DFT results

compound; space group; method; result
Na2AgGdBr6; C2; r²SCAN+rVV10; Gd local moment 6.97 Bohr magnetons
MnCuAgCl6; No. 163; r²SCAN+U; "Ag local moment -0.20 Bohr magnetons; Cu local moment -0.67 Bohr magnetons; Mn local moment 4.34 Bohr magnetons; Cl local moment -0.11 Bohr magnetons"
MnRhO4; Cmmm; r²SCAN+U; "Mn local moment 2.62 Bohr magnetons; Rh local moment -0.41 Bohr magnetons"
ThPu2O6; P-3m1; r2SCAN meta-GGA; Pu local moment 3.67 Bohr magnetons
RbCeSi2O6; C2/c; r²SCAN+U; Ce local moment 0.94 Bohr magnetons
Ti3Te; No. 223; r2SCAN meta-GGA; Ti local moment 0.32 Bohr magnetons
Pt12Rh3Cr; No. 123; r2SCAN meta-GGA; Cr local moment -3.13 Bohr magnetons
MnCeSe3; No. 11; r2SCAN meta-GGA; "Ce local moment 0.67 Bohr magnetons; Mn local moment 4.18 Bohr magnetons"
RhCu6F12; No. 148; r²SCAN+U; Cu local moment 0.42 Bohr magnetons
Ca3Ta3VN8; R-3m; r2SCAN meta-GGA; V local moment 0.98 Bohr magnetons
Ca12Ni6Ga; Im-3; r2SCAN meta-GGA; "Ni local moment 0.26 Bohr magnetons; Ga local moment 0.16 Bohr magnetons"
Fe5Co; P-1; r2SCAN meta-GGA; Co local moment 1.98 Bohr magnetons
Au2Ni3Ba; No. 191; r2SCAN meta-GGA; Ni local moment 0.51 Bohr magnetons
AuCuMn; No. 107; r2SCAN meta-GGA; "Mn local moment 3.98 Bohr magnetons; Cu local moment 0.03 Bohr magnetons; Au local moment 0.06 Bohr magnetons"
Pt6Co5V; No. 71; r2SCAN meta-GGA; V local moment -1.40 Bohr magnetons
IrPd4Pt15; P4/mmm; r2SCAN meta-GGA; Ir local moment 0.30 Bohr magnetons
Ru2MnV5; No. 139; r2SCAN meta-GGA; "Mn local moment 1.56 Bohr magnetons; Ru local moment 0.27 Bohr magnetons"
NiCo2P; No. 82; r2SCAN meta-GGA; Ni local moment 0.11 Bohr magnetons
Ti3TaMn2; P4/mmm; r2SCAN meta-GGA; Mn local moment 1.32 Bohr magnetons
RuPd2O6; No. 136; r2SCAN meta-GGA; "Pd local moment 0.04 Bohr magnetons; Ru local moment 0.95 Bohr magnetons"
C10H16CoN2O4S4; No. 14; r²SCAN+rVV10; Co local moment 2.50 Bohr magnetons
Fe2PaB6; No. 71; r2SCAN meta-GGA; "Pa local moment -0.12 Bohr magnetons; Fe local moment 1.48 Bohr magnetons"
Sn2Al3CoZr3; No. 189; r2SCAN meta-GGA; "Zr local moment 0.06 Bohr magnetons; Co local moment 1.11 Bohr magnetons"
ZnBiBa2O6; No. 225; r2SCAN meta-GGA; "Zn local moment 0.09 Bohr magnetons; O local moment 0.15 Bohr magnetons"
KCuPuBr6; C2/c; r²SCAN+U+rVV10; "Cu local moment -0.19 Bohr magnetons; Pu local moment 4.27 Bohr magnetons"
PuLa3Cs4O8; No. 166; r2SCAN meta-GGA; Pu local moment 4.40 Bohr magnetons
PuZnCl6; No. 162; r²SCAN+rVV10; Pu local moment 3.85 Bohr magnetons
InRhNiY; No. 216; r2SCAN meta-GGA; "Ni local moment 0.41 Bohr magnetons; Rh local moment 0.22 Bohr magnetons"
Ce2KS6; No. 71; r²SCAN+rVV10; Ce local moment 0.54 Bohr magnetons
Fe3Cr; No. 71; r2SCAN meta-GGA; Cr local moment -2.09 Bohr magnetons
C10H14CrN2NaO8; No. 15; r²SCAN+rVV10; Cr local moment 2.40 Bohr magnetons
PdRuSrAs2; No. 119; r2SCAN meta-GGA; Ru local moment 0.08 Bohr magnetons